DFT results

Calculations on cubic ordered Cd0.5Zn0.5In2O4 (space group F-43m, no. 216) with PBE (remark: doubtful) yield a directional harmonic mean hole mass ⟨1/mh*⟩⁻¹ of 3.757 m0.
With PBE, we obtain for trigonal copper scandium gallium oxide (Cu4ScGa3O8) (space group P-3m1, no. 164) (remark: doubtful) a directional harmonic mean hole mass ⟨1/mh*⟩⁻¹ of 8.984 m0.
With PBE+D3(BJ), we obtain for trigonal lead cadmium iodide (PbCdI4) (space group P3m1, no. 156) a directional harmonic mean hole mass ⟨1/mh*⟩⁻¹ of 1.001 m0, a polycrystalline shear modulus in the Voigt-Reuss-Hill approximation of 7.34 GPa, a VRH-averaged elastic modulus E of 19.02 GPa, a C11 of 31.18 GPa and a C12 of 13.23 GPa.
With r2SCAN, we obtain for monoclinic Sn2SiS4 (space group P2_1/c, no. 14) (remark: doubtful) a directional harmonic mean hole mass ⟨1/mh*⟩⁻¹ of 1.148 m0.